Calculated properties

Sn₂Pd₄ScMg (R3̄m, No. 166), (112̄0) face, 9.1 Å film
functional: HSE06
electron work function: 4.06 eV

SnAg₅ (C2/m, No. 12), (010) face, 8.8 Å film
functional: r2SCAN+SOC
remark: doubtful
electron work function: 3.92 eV

CoRu₅Nb₄ (C2/m, No. 12), (100) face, 13.3 Å film
functional: PBEsol
electron work function: 3.82 eV

Sn₄CuNiCa₂ (Amm2, No. 38), (010) face, 10.9 Å film
functional: r2SCAN+rVV10
electron work function: 3.90 eV

Al₂B₃As₃Sb₂ (Imm2, No. 44), (010) face, 3.7 Å film
functional: HSE06
remark: doubtful: the cells may differ in a second way, such as a distortion that only some of them made, so their differences needn't come from the stated change
electron work function: 4.88 eV

PtSnO₄ (Cmmm, No. 65), (100) face, 9.8 Å film
functional: LDA
electron work function: 7.52 eV

Al₅Rh₄Ru (P4/mmm, No. 123), (101) face, 5.8 Å film
functional: optPBE-vdW
electron work function: 4.23 eV

Fe₄RuZr₅ (P4/mmm, No. 123), (101) face, 12.4 Å film
functional: PBEsol
electron work function: 3.90 eV